NbMo4SSe9, Va_Se^{0} center (site 2 of 5) in a sheet, 30-atom cell, from the pure elements / GGA-PBEsol / E_form: 2.7 eV